First-principles data

r2SCAN run on Sc5TiAl3 (space group P63/mcm) finished: ΔE_f = -0.35 eV atom⁻¹
r2SCAN run on LaYGa₂ (space group Fm-3m) finished: ΔE_f = -0.63 eV atom⁻¹
r2SCAN run on BaTiRuP2 (space group I-4m2) finished: ΔE_f = -1.13 eV atom⁻¹
r2SCAN run on MgCd2TeO6 (space group P21/c) finished: ΔE_f = -1.66 eV atom⁻¹